DFT results

Within r²SCAN+rVV10, the reaction Ru(EtCp)2 → C14H17Ru* + H* (by C-H scission; Ru(EtCp)2 = bis(ethylcyclopentadienyl)ruthenium) at a full inhibitor layer of bis(dimethylamino)dimethylsilane (bound by SiMe2(NMe2)2 + H* → SiC4H12N* + C2H7N; 1.9 per nm²) on disordered RuO2 layer on Ru(0001), with 3.8 OH per nm² (a model of ruthenium's native oxide) (1.57 nm² cell) (remark: not checked against measurements; an unconfirmed saddle; one patch of a glass that a learned potential made) is found to have an ETS relative to the separated reactants of 2.12 eV, a ΔE‡ (from the adsorbed state) of 2.95 eV and an inhibitor-induced shift in transition-state energy (inhibited minus uninhibited surface, each at its best site) of 2.54 eV.
Within rev-vdW-DF2//r²SCAN+rVV10, the reaction C6H6N* + H2O → aniline + OH* at a full inhibitor layer of aniline (bound by aniline → C6H6N* + ½ H2; 2.7 per nm²) on bare W(110) slab (1.48 nm² supercell) (remark: r2SCAN+rVV10 missed its lab check on layers' densities and losses) is found to have a ΔE‡ (from the adsorbed state) of 0.46 eV, an ETS relative to the separated reactants of 0.11 eV, a reaction energy to the adsorbed products, relative to the separated reactants of -0.80 eV, a ΔEr for non-interacting reactants going to non-interacting products of 1.50 eV and an energy of desorption of the volatile product of 2.30 eV.
Within transition-state theory on optB88-vdW//r²SCAN+rVV10, tricarbonyl(trimethylenemethane)ruthenium adsorbed on a full inhibitor layer of (tert-butyl)(dimethylamino)dimethylsilane (bound by SiMe2(tBu)(NMe2) → SiC8H20N* + ½ H2; 1.9 per nm²) on bare Ru(0001) (1.57 nm² cell, gas at 10 Pa) (remark: not checked against measurements; it binds more strongly between the inhibitors; with estimated vibrations) is found to have a log10(equilibrium coverage) of the molecularly adsorbed species at 250 °C, as a fraction of sites and with reactions neglected of -6.9.
Tricarbonyl(trimethylenemethane)ruthenium adsorbed on a full inhibitor layer of butyl(dimethylamino)dimethylsilane (bound by SiMe2(nBu)(NMe2) → SiC8H20N* + ½ H2; 1.3 per nm²) on bare Cu(111) slab (1.48 nm² supercell) was studied in transition-state theory on r²SCAN+rVV10 (remark: not checked against measurements; with estimated vibrations), where its Arrhenius Ea for molecular desorption at 250 °C equals 0.61 eV, its log10 of the prefactor of molecular desorption in s⁻¹ at 250 °C equals 17.6, its log10(k_des/s⁻¹) for molecular desorption at 150 °C equals 10.3, its log10(k_des/s⁻¹) for molecular desorption at 250 °C equals 11.7 and its log10(k_des/s⁻¹) for molecular desorption at 350 °C equals 12.6.
The reaction MoCl5 → MoCl4(Cl)* + Cl* (in which the surface's Si-Cl bond parts, with what it took from the surface in brackets) on silicon (100) surface, 2×1 dimer reconstruction, with one chlorine atom on each dimer atom (in-plane cell area 1.18 nm², pressure of the gas 10 Pa) was studied in transition-state theory on HSE06-D3(BJ)//r²SCAN+rVV10 (remark: r2SCAN+rVV10 missed its lab check on sticking probabilities; the product can fall back, so it assumes a further step that takes 1 s), where its common logarithm of the net per-site reaction rate in s⁻¹ at 150 °C, competition from other reactions ignored equals -8.4, its common logarithm of the net per-site reaction rate in s⁻¹ at 250 °C, competition from other reactions ignored equals -9.3, its common logarithm of the net per-site reaction rate in s⁻¹ at 350 °C, competition from other reactions ignored equals -9.8 and its common logarithm of the net per-site reaction rate in s⁻¹ at 450 °C, competition from other reactions ignored equals -10.2.
Within optB88-vdW//r²SCAN+rVV10, the reaction Ru(PhEt)(Et-chd) → C16H21Ru* + H* (by C-H scission, and then H2O leaves to the gas, taking the surface's OH with it; Ru(PhEt)(Et-chd) = (1-ethyl-1,4-cyclohexadiene)(ethylbenzene)ruthenium) on (0001) surface of wurtzite CoO bearing 5.7 bridging OH groups per square nanometre, representing cobalt native oxide (1.40 nm² supercell) (remark: r2SCAN+rVV10 missed its lab check on barriers; a lower path may exist; this method nearly closes the oxide's gap) is found to have an ETS relative to the separated reactants of 0.21 eV.
Within r²SCAN+rVV10, the reaction [C5H7O2]* + MoF6 → F* + [C5H7O2]MoF5* at a full inhibitor layer of acetylacetone (enol) (bound by Hacac → C5H7O2* + ½ H2; 3.3 per nm²) on bare Mo(110) slab (1.54 nm² supercell) (remark: not checked against measurements) is found to have an ETS relative to the separated reactants of 1.01 eV and a reaction energy to the adsorbed products, relative to the separated reactants of -0.96 eV.
Within transition-state theory on r²SCAN+rVV10, H2O adsorbed on a full inhibitor layer of butanoic acid (bound by nPrCOOH + NH2* → C4H7O2* + NH3; 4.3 per nm²) on NH₂/NH-terminated amorphous Si₃N₄ (4.3 NH₂/nm², 4.3 NH/nm²) (1.16 nm² supercell) (remark: this method missed its lab check on layers' densities and losses; one patch of a glass that a learned potential made; the slab has a lower form) is found to have an Arrhenius Ea for molecular desorption at 250 °C of 0.59 eV, a log10 of the prefactor of molecular desorption in s⁻¹ at 250 °C of 15.9, a log10(k_des/s⁻¹) for molecular desorption at 150 °C of 8.9, a log10(k_des/s⁻¹) for molecular desorption at 250 °C of 10.3, a log10(k_des/s⁻¹) for molecular desorption at 350 °C of 11.2 and a log10(k_des/s⁻¹) for molecular desorption at 450 °C of 11.8.
Tris(acetylacetonato)ruthenium adsorbed on hydroxylated monoclinic ZrO₂(1̄11) facet bearing 4.5 bridging OH groups per square nanometer (1.33 nm² supercell) was studied in rev-vdW-DF2//r²SCAN+rVV10 (remark: not checked against measurements; a lower, reacted state exists), where its molecular adsorption energy (negative if bound) equals -1.08 eV.
Within r²SCAN+rVV10, tetrakis(dimethylamido)hafnium adsorbed on a full inhibitor layer of acetic acid (bound by AcOH → C2H3O2* + ½ H2; 7.2 per nm²), less one molecule per cell, on bare Pt(111) slab (1.67 nm² supercell) (remark: the inhibitors move aside, over an unknown barrier) is found to have a shortest Hf–C distance between the molecule and an inhibitor (Hf in the molecule, C in the inhibitor) of 2.63 Å, a shortest Hf–O distance between the molecule and an inhibitor (Hf in the molecule, O in the inhibitor) of 2.22 Å, a height of the precursor Hf atom above the topmost heavy atom of the undisturbed layer of 2.9 Å and a net Bader charge of the adsorbed molecule of 0.68 e.
Within transition-state theory on HSE06-D3(BJ)//r²SCAN+rVV10, the reaction O-H* + MoO2Cl2 → O-MoOCl2(OH)* on GaN(0001) with every outermost Ga atom capped, 75% by OH and 25% by H₂O (in-plane cell area 1.05 nm², pressure of the gas 10 Pa) (remark: r2SCAN+rVV10 missed its lab check on sticking probabilities; includes a rearrangement of the surface; other bonds change too; the polar slab has an unscreened field; the slab has a lower form; with estimated vibrations) is found to have a base-10 logarithm of the unimolecular rate constant from the adsorbed state in s⁻¹ at 250 °C of 5.3.
Within transition-state theory on HSE06-D3(BJ)//r²SCAN+rVV10 (no better than guessing on published processes), the initial uptake of MoO2Cl2 with no inhibitor on H-Si(100) (2×1, singly terminated dimer atoms) relative to a-HfO₂ at a surface OH coverage of 6.7 nm⁻² (10 Pa precursor partial pressure) (remark: r2SCAN+rVV10 missed its lab check on sticking probabilities; first steps on ideal surfaces, not a film's selectivity; one patch of a glass that a learned potential made; the limits are for a further step that takes 1 s or no time; this approach missed its lab check on selectivity; uptake on H-terminated Si may be too low) is found to have a lower bound on log10 of the ratio of the uptake rate on H-terminated Si to that on HfO₂ at 250 °C of -8.7, a lower bound on log10 of the ratio of the uptake rate on H-terminated Si to that on HfO₂ at 400 °C of -7.6, a lower bound on log10 of the ratio of the uptake rate on H-terminated Si to that on HfO₂ at 550 °C of -6.8, an upper limit of log10 selectivity (ratio of uptake rates) for H-terminated Si over HfO₂ at 250 °C of -6.0, an upper limit of log10 selectivity (ratio of uptake rates) for H-terminated Si over HfO₂ at 400 °C of -5.7 and an upper limit of log10 selectivity (ratio of uptake rates) for H-terminated Si over HfO₂ at 550 °C of -5.4.